DFT results

We ran WC on a neutral lanthanum self-interstitial in La3TlC [Pm-3m] (35-atom supercell, elemental reference states) (remark: doubtful: it includes the strain energy of another functional's geometry) and found that its formation energy is 1.58 eV.
When a neutral platinum-site vacancy (site 4 of 4) in Sc2Pt9Zn [P4/mmm] (24-atom supercell, elemental reference states) is calculated with optB88-vdW (remark: doubtful: it includes the strain energy of another functional's geometry), the formation energy is 1.31 eV.